Computed values

Crystal & Symmetry & Case & Method & Remark & Result \\
\hline
GeSb$_2$Se$_2$Te$_2$ & R3m & ultrathin sheet, 2 layers & DFT (r2SCAN) & doubtful & workfunction 6.1 eV \\
Na$_5$C$_3$N$_6$ & Im-3m & P on the C site (P$_{C}$), 1 in 6 & DFT (r2SCAN) & doubtful & N(E) within ~0.4 eV of E$_F$ 0.211 states/eV per atom \\
RuCoAl$_2$ & R-3m & Pd on the Co site (Pd$_{Co}$), 1 in 8 & DFT (r2SCAN) & - & unit-cell parameter a 4.132 angstrom; c-axis length 20.27 angstrom; mean dopant–neighbour distance over the 14 closest atoms 2.722 angstrom; lattice volume change on a per-atom basis 1.201 % \\
(110) ordered Hf$_{0.5}$Zr$_{0.5}$N surface & P4/mmm & 9.0 Å film & optB88-vdW & - & workfunction 2.4 eV \\